Task: estimate the PBEsol+DMFT result for a neutral Au vacancy in Co2AuSe4 in I41/amd (28-atom cell).
Answer: largest lasting magnetic moment of any d shell in the paramagnetic regime 0.087 μB and max. instantaneous d moment 1.355 μB

Task: estimate the HSE result for substitutional Ge on the P site (site 4 of 8) in ordered Ta0.375Nb0.625P in Cm, monoclinic (on 1 of 16 sublattice sites).
Answer: energy of substitution 2.0 eV

Task: estimate the PBEsol+DMFT result for full-Heusler MnCo2Al.
Answer: largest lasting magnetic moment of any d shell in the paramagnetic regime 3.189 μB and max. instantaneous d moment 3.423 μB

Task: estimate the optB88-vdW result for the (010) surface of InMnF3 in Ama2 (13.5 Å film) (remark: not the ground state).
Answer: electron affinity χ 2.7 eV

Q: What does HSE give for a neutral Sn antisite on the Pd site (site 4 of 5) in Pd14SnSb in P4/mmm, tetragonal (32-atom supercell)?
A: The mean density of states in a window of roughly ±0.4 eV centred on EF is 0.431 states/eV per atom.

Task: estimate the HSE result for substitutional Pt on the Ni site (5-fold site) in Sr2CuNi3Sb4 in C222, orthorhombic (on 1 of 9 sublattice sites).
Answer: energy of substitution -0.7 eV

Task: estimate the PBEsol+DMFT result for BaPbNb2O6 in P4/mmm.
Answer: computed band gap 0.0 eV

Q: What does HSE give for the (101) surface of Ti3RuZn2 in P4/mmm (8.8 Å film)?
A: The computed band gap is 0.0 eV.

Task: estimate the PET-OMat-S (machine-learned potential) result for ordered Mg0.8Zn0.2Se in R3m, rhombohedral.
Answer: average volume per atom 26 Å^3/atom

Q: What does GGA-PBEsol give for the (100) surface of DyCuOSe in P4/nmm (3.8 Å film) (remark: not the ground state)?
A: The net spin moment is 1.2 Bohr magnetons per atom.

Q: What does r²SCAN+rVV10 give for Co4Cu in I4/m, tetragonal?
A: The net spin moment is 1.5 Bohr magnetons per atom.

Task: estimate the r²SCAN result for a BaCaCdAsBi(1 0 0) slab in Cmc21, orthorhombic (film thickness 6.8 Å).
Answer: ionization potential 3.9 eV